Computed values

DFT (LDA) run on Ga3AlN3P (space group Cm), (010) surface, 8.3 Å film finished: IP = 5.3 eV